A substitutional Ru impurity at the Y site in B1 yttrium nitride (on 1 of 16 sublattice sites) was studied in PBEsol, where its M_tot per cell equals 1 μB and its maximum local spin moment equals 0.502 μB.
A substitutional Ru impurity at the vanadium site in VMgO3 in Cmcm (on 1 of 6 sublattice sites) was studied in PBEsol, where its M_tot per cell equals 7 μB and its maximum local spin moment equals 1.097 μB.
A substitutional Ga impurity at the Ni site in nickel diselenite in C2/c (on 1 of 4 sublattice sites) was studied in PBEsol (remark: doubtful: the moment doesn't fit the electron count, so bands are partly filled on this k-mesh), where its M_tot per cell equals 1.598 μB and its maximum local spin moment equals 1.394 μB.
In substituting for Zn in Cu2ZnSiSe2Te2 in C2 (25% In) was studied in r2SCAN+rVV10 (remark: doubtful), where its M_tot per cell equals 0.333 μB and its maximum local spin moment equals 0.068 μB.